Calculated properties

## Pt4MoHfSi6 (Pm), Si-site Al (AlSi) (next to 2 Hf, 2 Mo and 2 Pt), 1 in 12
PET-OMat-S (machine-learned potential) results
substitution energy: 0.4 eV